Compound & Space group & Method & Remark & Softest optical mode frequency at q = 0 (negative if unstable) [1/cm] \\
\hline
Pb7Se6Te & C2/m & PET-OMAD-S (machine-learned potential) & - & 23.15 \\
orthorhombic Hf2 Pd1 Si2 & No. 71 & SevenNet-l3i5 (machine-learned potential) & - & 91.16 \\
cubic Mo1 Nb1 W2 & No. 216 & MACE-MPA-0 (machine-learned potential) & - & 169.0 \\
tetragonal ordered Zr$_{0.8}$Ti$_{0.2}$C & No. 139 & PET-OMat-S (machine-learned potential) & - & 119.6 \\
cubic F6 Mn1 Ti1 & No. 225 & PBEsol & - & -26.67 \\
FeGeOSe & Pca21 & rVV10 & not the ground state & -67.25 \\
tetragonal Ge1 La1 Mg2 Sn1 & No. 107 & PET-MAD-S 1.6 (machine-learned potential) & - & 83.17 \\
FeCoGa & I4mm & r2SCAN & doubtful & 191.6 \\
orthorhombic Ga2 Te5 & No. 36 & PET-OMat-S+D3(BJ) (machine-learned potential) & - & 20.48 \\
monoclinic Pb4 S1 Se4 Sn1 & No. 12 & PBEsol & - & 41.34 \\
hexagonal Au1 Si1 Y1 & No. 187 & PBEsol & doubtful: it relaxed to a cell whose proportions differ from the given one's by over 8% & 85.80 \\
tetragonal Mo2 Ni1 Ru1 & No. 139 & PET-OMat-S (machine-learned potential) & - & 155.5 \\
monoclinic Fe4 Mn3 & No. 12 & PBEsol & - & 119.7 \\
monoclinic Hf2 Mg1 S4 & No. 12 & PET-OMat-S (machine-learned potential) & - & 91.51 \\
Au3Ag2Sn3 & P63/mcm & r2SCAN & - & 19.04 \\
orthorhombic Ag2 Au1 Pt1 & No. 25 & PBEsol & - & 74.48 \\
rhombohedral Mg4 Pt1 Si2 & No. 166 & PET-MAD-S 1.6 (machine-learned potential) & - & 86.78 \\
trigonal Hg1 Po1 & No. 152 & PET-MAD-S 1.6 (machine-learned potential) & - & 24.48 \\
tetragonal La4 O1 Sn2 & No. 139 & PBEsol & - & 54.58 \\
monoclinic Pd7 V5 & No. 12 & PBEsol & - & 80.10 \\
monoclinic Cu1 O4 Ru1 & No. 14 & SevenNet-0 (machine-learned potential) & - & 82.79 \\
tetragonal Hf1 Ir5 Ta4 & No. 123 & PET-OMat-S (machine-learned potential) & - & 36.25 \\
hexagonal Co1 Ni5 & No. 187 & PBEsol & - & 72.70 \\
monoclinic Ge2 Sc2 Se5 & No. 8 & PET-OMat-S (machine-learned potential) & - & 20.49 \\
tetragonal Mo1 V1 & No. 129 & PBEsol & - & 155.1 \\
tetragonal Cu1 Mn1 Ni2 & No. 139 & PBEsol & - & 201.5 \\
Mg5Pd6Sn & P2/m & SevenNet-0 (machine-learned potential) & doubtful & 30.70 \\
Ge5S2Se2Te & R3m & PET-OMat-S (machine-learned potential) & - & 36.48 \\
monoclinic Ca1 Ga1 I3 & No. 12 & PET-OMAD-S (machine-learned potential) & - & 22.84 \\
cubic Cu1 Ga1 Hf1 Sc1 & No. 216 & PBEsol & - & 86.98 \\
TaNb8 & I4/mmm & PBEsol & - & 103.0 \\
TiVWMn & F-43m & MACE-MPA-0 (machine-learned potential) & - & 155.6 \\